hybrid DFT (HSE06) run on CrSeI [#11], nanosheet, 2 layers thick finished: electron effective mass m* = 0.44 m0
DFT (r2SCAN) run on Li3AcBi2 [#164] finished: electron effective mass m* = 0.29 m0
BEEF-vdW run on ordered BeZnTe0.5S1.5 [#8] finished: electron effective mass m* = 0.22 m0
SG4 run on FrRb2Br3 [P-3m1] finished: electron effective mass m* = 0.37 m0
r2SCAN+rVV10 run on YSiTe3 [#162], nanosheet, 2 layers thick finished: electron effective mass m* = 0.35 m0
vdW-DF2 run on AuSbTe [#15] finished: electron effective mass m* = 0.15 m0
r2SCAN+D3(BJ) run on SnPt3S8 [#10] finished: electron effective mass m* = 0.49 m0
HISS run on VTe2H [R3m] finished: electron effective mass m* = 0.58 m0
vdW-DF-cx run on Ge2SnCl4F4 [#12] (remark: doubtful) finished: electron effective mass m* = 0.91 m0
hybrid DFT (HSE06) run on InTaOBr4 [#5], nanosheet, 4 layers thick finished: electron effective mass m* = 0.48 m0
HLE17 run on K2B4BiPO12 [#2] (remark: doubtful) finished: electron effective mass m* = 2.38 m0
r2SCAN+D3(BJ) run on BaGaTaO5 [#15] finished: electron effective mass m* = 0.71 m0
r2SCAN+D3(BJ) run on Bi2In2Ga2Se9 [C2/m] finished: electron effective mass m* = 0.29 m0
DFT (r2SCAN) run on CsRbC2O2 [Cmcm] finished: electron effective mass m* = 0.58 m0
DFT (r2SCAN) run on ordered CdSe0.5S0.25Te0.25 [#8] finished: electron effective mass m* = 0.11 m0
DFT (r2SCAN) run on Ag3I2ClBr6 [C2/m] finished: electron effective mass m* = 0.49 m0
r2SCAN+rVV10 run on SnGeSe3 [#14], nanosheet, 2 layers thick finished: electron effective mass m* = 1.09 m0
rev-vdW-DF2 run on rhombohedral CrCl3 [R-3], sheet, 2 layers (remark: doubtful) finished: electron effective mass m* = 5.42 m0
SCAN run on CuCdHgAlS4 [#82] finished: electron effective mass m* = 0.15 m0
rVV10 run on Bi4Sb2Se4Te5 [Cm], sheet, 1 layer finished: electron effective mass m* = 0.10 m0
DFT (LDA) run on BaAgSbSe3 [#11] finished: electron effective mass m* = 0.23 m0
DFT-PBEsol run on NaGeF2Br [#11] (remark: doubtful: it relaxed to a cell whose proportions differ from the given one's by over 8%) finished: electron effective mass m* = 0.87 m0
DFT-PBEsol run on CaTl2PbBr6 [#146] (remark: doubtful) finished: electron effective mass m* = 1.12 m0
DFT (r2SCAN) run on Cs3IrH6 [#225] finished: electron effective mass m* = 0.50 m0
DFT (r2SCAN) run on Zn2CdHgAs8 [C222] (remark: doubtful: the gap is so narrow that the bands may be inverted) finished: electron effective mass m* = 0.08 m0
MS1 run on CaAsP2 [P-1] finished: electron effective mass m* = 0.23 m0
optPBE-vdW run on Be3ZnTeS3 [R3m] finished: electron effective mass m* = 0.35 m0
DFT-PBEsol run on KGaSe2 [#15] finished: electron effective mass m* = 0.24 m0
r2SCAN+rVV10 run on ScGeBiTe4 [#160] (remark: doubtful) finished: electron effective mass m* = 0.35 m0
r2SCAN+SOC run on CsAlH2 [#63] finished: electron effective mass m* = 0.30 m0
rVV10 run on ordered GaTe0.5Se0.5 [#62], nanosheet, 2 layers thick finished: electron effective mass m* = 0.12 m0
DFT-PBEsol run on CsMgAgS2 [#67] finished: electron effective mass m* = 0.41 m0